DFT results

compound & case & theory & remark & core-level W 4f7/2 binding energy (from the Fermi level, calibrated to one measured line) [eV] & core-level W 4f7/2 binding-energy shift (relative to the substrate's own line) [eV] \\
\hline
clean W(110) & surface W atom (bonded to H and 10 W, and to Si of the adsorbate; level with the adsorbate-free surface's top heavy atom; one of 2 alike) beside intact adsorbed SiH2Cl2, θ = 0.88 nm⁻² & PBEsol ΔSCF on r2SCAN+rVV10 geometries & its lab check passed, but had no case like this; at best metastable, as a reacted form is lower & 31.08 & -0.31 \\